{"compound": "InGaZnO₄ quenched into the amorphous state at 270 K ps⁻¹", "system": "O atom (neighbours In at 2.18 Å (which has 5 O), In at 2.22 Å (5 O), In at 2.26 Å (6 O), In at 2.27 Å (5 O)), pristine structure from quench run 8", "method": "r²SCAN", "remark": "not checked against measurements; a learned potential made the glass", "initial-state O 1s core-level binding energy shift relative to the O average in the defect-free film [eV]": -0.13}
{"compound": "amorphous In-Ga-Zn-O (In:Ga:Zn = 1:1:2)", "system": "O atom (bonded to 1 In, 1 Ga and 1 Zn; 2.83 Å from the defect) at interstitial H (charge -1; as a hydroxyl; nearest metals Ga at 2.5 Å, Zn at 2.8 Å, In at 2.9 Å, Ga at 3.0 Å and Zn at 3.3 Å)", "method": "r²SCAN", "remark": "not checked against measurements; a learned potential made the glass; metals trap two of the electrons, and in HSE06 such forms are almost never as stable as charge +1; includes a lasting rearrangement of the glass; without the cell's charged background, about 0.2 eV higher per unit of positive charge; with the core hole its sign may differ", "initial-state O 1s core-level binding energy shift relative to the O average in the defect-free film [eV]": -0.25, "change in the atom's initial-state O 1s binding energy on introducing the defect [eV]": 0.02}
{"compound": "amorphous In-Ga-Zn-O (In:Ga:Zn = 1:1:4)", "system": "O atom (bonded to 1 In and 3 Zn; 3.38 Å from the defect) at interstitial H (charge -1; as a hydroxyl; nearest metals Zn at 2.2 Å, Zn at 2.4 Å, Zn at 2.4 Å, Ga at 2.6 Å and In at 2.9 Å)", "method": "r²SCAN", "remark": "not checked against measurements; a learned potential made the glass; it may ionize in a larger cell; metals trap two of the electrons, and in HSE06 such forms are almost never as stable as charge +1; without the cell's charged background, about 0.2 eV higher per unit of positive charge; with the core hole its sign may differ", "initial-state O 1s core-level binding energy shift relative to the O average in the defect-free film [eV]": -0.12, "change in the atom's initial-state O 1s binding energy on introducing the defect [eV]": 0.17}
{"compound": "amorphous indium-zinc oxide (5:1 In:Zn)", "system": "O atom (bonded to 3 In; 3.49 Å from the defect) at interstitial H (charge +1; as a hydroxyl; nearest metals In at 2.5 Å, In at 2.7 Å, In at 2.8 Å, In at 2.8 Å and In at 2.9 Å)", "method": "r²SCAN", "remark": "not checked against measurements; a learned potential made the glass; without the cell's charged background, about 0.2 eV higher per unit of positive charge; with the core hole its sign may differ", "initial-state O 1s core-level binding energy shift relative to the O average in the defect-free film [eV]": -0.29, "change in the atom's initial-state O 1s binding energy on introducing the defect [eV]": 0.06}